DFT results

## amorphous InGaZnO4 of low density (5.24 g/cm³), O atom (neighbours Ga at 1.81 Å (which has 3 O), Zn at 1.94 Å (4 O), Zn at 1.95 Å (4 O); 2.88 Å from the defect) at an O vacancy (charge +1; the missing O was bonded to 2 Ga and 1 Zn; nearest metals Ga at 1.7 Å, Ga at 1.8 Å, Zn at 3.3 Å, Ga at 3.9 Å and In at 3.9 Å)
r²SCAN results
remark: not checked against measurements; a learned potential made the glass; this form is never the stable one in HSE06
isotropic ¹⁷O hyperfine coupling: -40.9 MHz
principal ¹⁷O hyperfine value (smallest in size): -30.5 MHz
principal ¹⁷O hyperfine value (middle in size): -30.7 MHz
principal ¹⁷O hyperfine value (largest in size): -61.6 MHz